Computed values

According to DFT (r2SCAN), an In atom (bonded to 5 O; 3.43 Å from the defect) at interstitial H (charge +1; as a hydroxyl; nearest metals Zn at 2.5 Å, Ga at 2.5 Å, In at 2.6 Å, In at 3.4 Å and In at 3.4 Å) in a-InGaZnO4 (remark: such values missed their lab check, which had only other elements; a learned potential made the glass) has a ¹¹⁵In quadrupolar coupling constant C_Q of 124 MHz and an asymmetry ηQ of the quadrupole coupling tensor of 0.54.